Simulation summary

Calculations on FeTi3Sn2(PO4)6 (P1) with r2SCAN+U yield an elastic constant (C44) of 36.3 GPa, an elastic constant (C55) of 36.6 GPa, an elastic constant (C66) of 46.1 GPa, an elastic constant (C14) of 2.9 GPa, an elastic constant (C15) of -1.0 GPa and an elastic constant (C16) of 0.7 GPa.
With r2SCAN+rVV10, we obtain for In4AsSe3 (I4/mmm) an elastic constant (C11) of 115 GPa, an elastic constant (C12) of 42.2 GPa, an elastic constant (C13) of 42.1 GPa, an elastic constant (C33) of 108 GPa, an elastic constant (C44) of 23.4 GPa and an elastic constant (C66) of 24.5 GPa.
With r²SCAN, we obtain for Sc2SnS (R3m) an elastic constant (C11) of 137 GPa, an elastic constant (C12) of 47.1 GPa, an elastic constant (C13) of 62.2 GPa, an elastic constant (C33) of 164 GPa, an elastic constant (C44) of 58.9 GPa and an elastic constant (C14) of -9.1 GPa.
With r²SCAN, we obtain for ZrRuIrSn (I-4m2) an elastic constant (C11) of 309 GPa, an elastic constant (C12) of 166 GPa, an elastic constant (C13) of 154 GPa, an elastic constant (C33) of 333 GPa, an elastic constant (C44) of 95.6 GPa and an elastic constant (C66) of 147 GPa.
Calculations on RhIn3 (P42/mnm) with r²SCAN yield an elastic constant (C11) of 162 GPa, an elastic constant (C12) of 57.8 GPa, an elastic constant (C13) of 61.4 GPa, an elastic constant (C33) of 115 GPa, an elastic constant (C44) of 54.6 GPa and an elastic constant (C66) of 54.2 GPa.
Calculations on Ag2MnAlTe4 (I-4) with r2SCAN+rVV10 yield an elastic constant (C11) of 53.5 GPa, an elastic constant (C12) of 45.1 GPa, an elastic constant (C13) of 43.4 GPa, an elastic constant (C33) of 56.2 GPa, an elastic constant (C44) of 11.5 GPa and an elastic constant (C66) of 14.3 GPa.
Calculations on Sr2NiZn2 (C2/m) with r²SCAN yield an elastic constant (C44) of 15.4 GPa, an elastic constant (C55) of 13.6 GPa, an elastic constant (C66) of 15.2 GPa, an elastic constant (C15) of -5.0 GPa, an elastic constant (C25) of -3.7 GPa and an elastic constant (C35) of -5.8 GPa.
With r2SCAN+rVV10, we obtain for CrZrSe4 (P2/m) an elastic constant (C44) of 11.5 GPa, an elastic constant (C55) of 13.1 GPa, an elastic constant (C66) of 29.6 GPa, an elastic constant (C15) of -7.7 GPa, an elastic constant (C25) of 4.1 GPa and an elastic constant (C35) of 0.4 GPa.
Calculations on Pd5GaSe (P4/mmm) with r²SCAN yield an elastic constant (C11) of 182 GPa, an elastic constant (C12) of 127 GPa, an elastic constant (C13) of 131 GPa, an elastic constant (C33) of 182 GPa, an elastic constant (C44) of 59.0 GPa and an elastic constant (C66) of 48.7 GPa.
Calculations on PdAg4Au (C2/m) with r²SCAN yield an elastic constant (C11) of 169 GPa, an elastic constant (C12) of 109 GPa, an elastic constant (C13) of 89.8 GPa, an elastic constant (C22) of 150 GPa, an elastic constant (C23) of 107 GPa and an elastic constant (C33) of 172 GPa.
With r2SCAN+rVV10, we obtain for Ga(NO2)(NO3)4 (C2) an elastic constant (C11) of 38.4 GPa, an elastic constant (C12) of 10.6 GPa, an elastic constant (C13) of 14.4 GPa, an elastic constant (C22) of 28.8 GPa, an elastic constant (C23) of 15.6 GPa and an elastic constant (C33) of 35.1 GPa.
Calculations on VMoB2 (Amm2) with r²SCAN yield an elastic constant (C44) of 229 GPa, an elastic constant (C55) of 215 GPa and an elastic constant (C66) of 268 GPa.
With r2SCAN+rVV10, we obtain for Mg2HgSe3 (Cc) an elastic constant (C46) of -6.8 GPa.
With r2SCAN+rVV10, we obtain for MnTeS4 (P2/m) an elastic constant (C46) of -5.5 GPa.
With r2SCAN+rVV10, we obtain for C9H9FN2O (P-1) an elastic constant (C11) of 32.7 GPa, an elastic constant (C12) of 10.1 GPa, an elastic constant (C13) of 6.0 GPa, an elastic constant (C22) of 50.1 GPa, an elastic constant (C23) of 16.5 GPa and an elastic constant (C33) of 16.5 GPa.
Calculations on ordered La2PTe0.5S0.5 (P2/m) with r2SCAN+rVV10 yield an elastic constant (C11) of 128 GPa, an elastic constant (C12) of 39.6 GPa, an elastic constant (C13) of 56.5 GPa, an elastic constant (C22) of 128 GPa, an elastic constant (C23) of 55.8 GPa and an elastic constant (C33) of 108 GPa.